Computed values

formula & symmetry & functional & largest Pockels coefficient [pm/V] & largest n3r [pm/V] & largest n3r over the permittivity along the field [pm/V] \\
\hline
tetragonal Mg₂HgCdSe₄ (magnesium mercury cadmium selenide) & I4̄2m, tetragonal & r2SCAN and r2SCAN+rVV10 & 6.02 & 84.8 & 8.34 \\
tetragonal Zr₂TiNi₄Sb₄ (zirconium titanium nickel antimonide) & I4̄2m, tetragonal & r2SCAN meta-GGA & 0.90 & 73.7 & 3.17 \\
trigonal SrB₁₂H₁₂ & P31c, trigonal & r2SCAN meta-GGA & 3.27 & 16.7 & 3.77 \\
α-BeO & - & r2SCAN meta-GGA & 1.35 & 6.98 & 0.93 \\